Calculated properties

CrRh4 (space group #87), under uniaxial strain of +1% in the [100] direction, other dimensions fixed
functional: AM05+SOC
net moment: 0.32 μB per atom

Ca2P (space group #141)
functional: MACE-MPA-0 (machine-learned potential)
volume: 34.4 Å³ per atom

CaCuTeF (space group #129)
functional: DFT (LDA)
energy of formation: -1.96 eV per atom

RbAgTe (space group #129)
functional: DFT-r2SCAN
mean electron mass: 0.17 electron masses

Zn2Ge3O8 (space group #12)
functional: DFT-HSE06
calculated band gap: 4.19 eV

MgZn5Te6 (space group #156)
functional: DFT-r2SCAN
lowest optical phonon at the zone centre (negative if imaginary): 23.94 cm⁻¹
mean electronic relative permittivity: 7.166
long-wavelength refractive index (mean over directions): 2.677

SrMgAuAg (space group R3m)
functional: MACE-MPA-0 (machine-learned potential)
elastic constant C44: 16.89 GPa
Poisson's ratio (Hill average): 0.271
longitudinal speed of sound in a polycrystal: 3.050 km/s
transverse speed of sound in a polycrystal: 1.709 km/s
elastic Debye temperature: 190.8 K

InAlGaP3 (space group Cc)
functional: DFT-PBEsol
volume: 21.8 Å³ per atom